* Ag3BiO3 (I41, No. 80), cobalt incorporated on the bismuth sublattice, Wyckoff site 8b, x = 0.1, y = 0.78, z = 0.63, at equilibrium with the host's decomposition phases: r2SCAN with HSE06 band edges (remark: further charges may be stable) E_form at the VBM (q = -4) 11.02 eV
* Ba2Nb2O7 (Cmc21, No. 36), potassium incorporated on the barium sublattice, under growth conditions most conducive to the defect, on the 4a site at (0, 0.05, 0): r2SCAN with HSE06 band edges E_form at the VBM (q = +1) 1.21 eV, E_form at the VBM (q = -1) 2.40 eV
* BaCaMgAsP (Cmc21, No. 36), potassium incorporated on the barium sublattice, under the most favorable growth conditions for the defect: r2SCAN+rVV10 with HSE06 band edges E_form at the VBM (q = 0) 0.86 eV, E_form at the VBM (q = -1) 0.89 eV
* Ta2Pd3Se8 (Pbam), Ta vacancy, in the growth that favours it most: r2SCAN with HSE06 band edges E_form at the VBM (q = +3) 2.55 eV, E_form at the VBM (q = +1) 2.06 eV, E_form at the VBM (q = 0) 2.62 eV, E_form at the VBM (q = -1) 3.41 eV, E_form at the VBM (q = -2) 5.05 eV
* MgMoTeO6 (P21212), Tm on Te's site, in the growth that favours it most: r2SCAN+rVV10 with HSE06 band edges E_form at the VBM (q = +1) 1.58 eV, E_form at the VBM (q = 0) 2.59 eV, E_form at the VBM (q = -1) 4.23 eV
* ZnPt3O6 (Cmmm, No. 65), hydrogen interstitial defect, Δμ from equilibrium with the host's decomposition products: r2SCAN with HSE06 band edges E_form at the VBM (q = +1) 0.57 eV, E_form at the VBM (q = 0) 1.75 eV
* ordered Mg0.5Hg0.5SiP2 (I-4, No. 82), silicon on the magnesium site, under the most favorable growth conditions for the defect: r2SCAN with HSE06 band edges E_form at the VBM (q = +2) -1.17 eV, E_form at the VBM (q = +1) 0.17 eV, E_form at the VBM (q = 0) 1.83 eV, E_form at the VBM (q = -1) 4.21 eV, E_form at the VBM (q = -2) 6.54 eV
* ZnC6H2O4N2·2H2O (P-1, No. 2), chlorine incorporated on the oxygen sublattice, 2i site, fractional coordinates 0.44, 0.29, 0.13, in equilibrium with the competing phases the host would decompose into: r2SCAN+rVV10 with HSE06 band edges (remark: further charges may be stable) E_form at the VBM (q = +1) -1.30 eV
* rhombohedral GeTe, fluorine interstitial defect, under the most favorable growth conditions for the defect: r2SCAN+rVV10 with HSE06 band edges (remark: further charges may be stable) E_form at the VBM (q = +1) 1.39 eV, E_form at the VBM (q = -1) 1.41 eV
* CsHoCdTe3 (Cmcm), Zr on Ho's site, in the growth that favours it most: r2SCAN+rVV10 with HSE06 band edges E_form at the VBM (q = +1) -0.58 eV, E_form at the VBM (q = 0) 0.57 eV, E_form at the VBM (q = -1) 2.49 eV
* Na3As-type Li3P, carbon incorporated on the phosphorus sublattice, under the most favorable growth conditions for the defect: r2SCAN with HSE06 band edges E_form at the VBM (q = +1) 1.96 eV, E_form at the VBM (q = 0) 2.30 eV, E_form at the VBM (q = -1) 3.29 eV
* chalcopyrite AgGaSe2, thulium incorporated on the silver sublattice, under the most favorable growth conditions for the defect: r2SCAN+rVV10 with HSE06 band edges (remark: further charges may be stable) E_form at the VBM (q = +2) 0.36 eV, E_form at the VBM (q = +1) 1.74 eV, E_form at the VBM (q = 0) 3.17 eV